[r2SCAN meta-GGA] Nb2Fe intermetallic in #164, (11-20) face: surface formation energy = 2.31 J/m^2
[r2SCAN meta-GGA] CuWO3 in P-4: magnetization M = 0.00 Bohr magnetons per atom
[r2SCAN meta-GGA] YMo2N3 in P2/m: density = 6.94 g/cc, formation energy with respect to competing phases = 286 meV atom⁻¹, atomization energy per atom = 5.73 eV/atom, D(E_F) = 0.28 per eV per atom
[r2SCAN meta-GGA] Rh3Sn intermetallic in #139: bulk modulus K = 225 GPa